{"formula": "Bi2 Ge1 Mg1", "sg": "P-3m1", "xc": "r2SCAN+rVV10", "magnetic moment per atom [μB per atom]": 0.00}
{"formula": "Li4NiCuN2", "sg": "P-3m1", "xc": "r2SCAN meta-GGA", "magnetic moment per atom [μB per atom]": 0.13}
{"formula": "LaZr3N5", "sg": "Cmcm", "xc": "r2SCAN meta-GGA", "magnetic moment per atom [μB per atom]": 0.00}
{"formula": "boron oxide", "sg": "P63", "xc": "r2SCAN+rVV10", "magnetic moment per atom [μB per atom]": 0.00}
{"formula": "Mo1 O5 Zn3", "sg": "P3", "xc": "r2SCAN meta-GGA", "magnetic moment per atom [μB per atom]": 0.00}
{"formula": "SrNi2C2", "sg": "Amm2", "xc": "r2SCAN meta-GGA", "magnetic moment per atom [μB per atom]": 0.00}
{"formula": "Ru2 Ta1 V1", "sg": "I4/mmm", "xc": "DFT (PBEsol)", "magnetic moment per atom [μB per atom]": 0.00}
{"formula": "Ir1 N3 O6", "sg": "R3", "xc": "r2SCAN meta-GGA", "magnetic moment per atom [μB per atom]": 0.00}
{"formula": "B4 Hf1 Mn2", "sg": "Immm", "xc": "r2SCAN meta-GGA", "magnetic moment per atom [μB per atom]": 0.69}
{"formula": "Li3 Ni2 Sc1", "sg": "Pm", "xc": "r2SCAN meta-GGA", "magnetic moment per atom [μB per atom]": 0.00}
{"formula": "thallium gallium diselenide", "sg": "P41212", "xc": "r2SCAN+rVV10", "magnetic moment per atom [μB per atom]": 0.00}
{"formula": "Ga2AlSbTe6", "sg": "R-3m", "xc": "r2SCAN+rVV10", "magnetic moment per atom [μB per atom]": 0.00}